First-principles data

DFT-r2SCAN gives Mn3B4 (Immm, No. 71) a calculated band gap Eg of 0.0 eV. Experiment gives Mn3B4 (Immm) a band gap of 0 eV (metallic, no gap).